We ran HSE on the (101) surface of TlBaVO4 [Pnma] (ending in 2 O over Tl, from the bulk band edges) and found that its ionization potential is 6.46 eV.